ZnSiN2 (zinc silicon nitride) (R3m), -3% (0001) biaxial strain / CHGNet 0.3.0 (machine-learned potential) / elastic strain energy: 21.04 meV per atom / half-trace of the in-plane stress tensor (compression negative): -10.89 GPa
W2Mo (Fmmm), -0.75% uniaxial strain parallel to [010] / PET-MAD-S 1.6 (machine-learned potential) / elastic strain energy: 0.830 meV per atom / uniaxial stress (+ tensile, − compressive): -2.242 GPa
Na2CaSnO4 (C2/m), +0.8% (010) biaxial strain / PET-OMAD-S (machine-learned potential) / elastic strain energy: 0.816 meV per atom / half-trace of the in-plane stress tensor (compression negative): 1.278 GPa
GeSb2Te4 (GST-124), isolated sheet, in-plane εxx = εyy = +0.75% / DFT (PBE) / elastic strain energy: 0.639 meV per atom / avg. in-plane σ2D (tension > 0): 0.778 N/m / directionally averaged hole effective mass (harmonic mean): 0.241 m₀